First-principles data

1. RhZn8GaSi6Sb16 (space group I-4), no spin: HSEsol ρ 5.46 g/cc
2. Y$_8$ZrV$_7$O$_{32}$ (space group I$\bar{4}$): B3LYP heat of formation -3.28 eV atom⁻¹
3. Ba5(BO3)3Cl (space group C2221), (111) surface: r2SCAN meta-GGA (remark: may be polar) specific surface energy 0.74 J/m²
4. MgHg$_3$Cd$_8$S$_{12}$ (space group P1): HSEsol theoretical electronic band gap E$_g$ with SOC included 1.70 eV, ρ 5.40 g/cc, decomposition energy ΔE$_d$ (compound minus competing phases) 8 meV per atom
5. Zr4Cu2N (space group Fd-3m): HSE06 hybrid DFT (remark: the magnetic order is undecided) net magnetization 0.21 μB per atom
6. CsSc$_2$Br$_6$ (space group C2/m): r²SCAN+rVV10 volume 36.8 Å^3/atom
7. CaFeReO$_6$ (space group Pc): HSE06 hybrid DFT volume 12.0 Å^3/atom
8. Pb$_2$UO$_5$ (space group C2/c): r²SCAN+rVV10 volume 16.3 Å^3/atom